{"compound": "near-interfacial V_O in an amorphous La₂O₃/HfO₂ bilayer, both layers amorphous", "system": "5.4 Å into the amorphous HfO2 from interface 1, at a site bonded to 3 Hf", "method": "HSE06", "remark": "one site in one model; this method missed its lab check", "isotropic 177Hf hyperfine splitting constant of the atom bearing the most spin density, in the +1 charge state [MHz]": 97.3}